Computed values

hexagonal BaSr₂Ga₂Al₃ intermetallic (space group P6₃/mmc), Tl-for-Ga substitution, substituted fraction x = 1/8 / r²SCAN / unit-cell edge length a: 5.814 Å / c-axis lattice parameter: 14.48 Å / mean dopant–neighbour distance over the 3 closest atoms: 2.885 Å / atomic volume change ΔΩ/Ω0: 1.189 %
tetragonal Ta₅Nb₄Ru intermetallic (space group P4/mmm) / PBEsol (remark: without LO-TO splitting) / maximum zone-center phonon frequency (no LO-TO splitting): 228 cm^-1
orthorhombic Sc₃FeC₄ (scandium iron carbide) (space group Immm), (100) surface, 5.0 Å slab / HSE06 / computed Eg: 0.00 eV; vs experiment: bulk Sc3FeC4 (Immm): band gap = 0 eV (a metal, no gap)
tetragonal LaNi₄Zn₂ intermetallic (space group I4/mmm), neutral La monovacancy, 28-atom simulation cell / LDA / DOS near EF (about ±0.4 eV): 1.061 states/eV per atom
tetragonal Ti₄CuBi₂ intermetallic (space group I4/mcm), (101) surface, 6.5 Å slab / PBEsol / specific surface energy: 1.57 J/m2
orthorhombic CrSeBr (space group Pmmn), 2D slab, 1 monolayer / r2SCAN+rVV10 / electron affinity (EA): 5.66 eV
monoclinic RuCuO₄ (ruthenium copper oxide) (space group P2₁/c), (010) surface, 8.7 Å slab / HSE06 / vacuum work function: 6.76 eV
monoclinic Sc₄InSe₆ (scandium indium selenide) (space group P2₁/m) / r²SCAN / DOS near EF (about ±0.4 eV): 0.302 states/eV per atom
BaRuP (space group P4/nmm), (101) surface, 7.4 Å film / r²SCAN / average nearest-neighbour interatomic distance: 2.573 Å / film thickness (nucleus to nucleus): 6.328 Å / shortest interatomic contact: 2.290 Å
monoclinic In₆Al₂N₅P₃ (space group Cm), neutral N self-interstitial, vs. pure elements, 32 atoms/cell / PBEsol / E_form: 2.29 eV
tetragonal BaMnFeAs₂ (barium manganese iron arsenide) (space group I4̄m2) / HSE06 (remark: doubtful: it includes the strain energy of another functional's geometry) / ΔEf: -0.70 eV per atom
hexagonal Th₇Te₁₂ (thorium telluride) (space group P6̄), neutral interstitial C, 38-atom cell, Te-rich growth conditions / PBEsol / E_form: 0.85 eV
NbRhAl₂ intermetallic, (110)-oriented film, thickness t ≈ 8 Å (ordered-cell indices) / MS-B86bl / DOS near EF (about ±0.2 eV): 0.619 states/eV per atom
tetragonal Pd₂AgSe₄ (palladium silver selenide) (space group I4₁/amd), Cu-for-Ag substitution, substituted fraction x = 1/4 / rev-vdW-DF2 (remark: doubtful: it includes the strain energy of another functional's geometry) / substitution energy E_sub: -0.15 eV
Ti2InN (space group P63/mmc), Zr substituting for Ti, 1 in 16 / HSE06 / DOS near EF (about ±0.4 eV): 0.388 states/eV per atom
orthorhombic HfO₂ (hafnium oxide) (space group Pbcn), (010) surface, 11.4 Å slab / LDA / ionization potential: 7.10 eV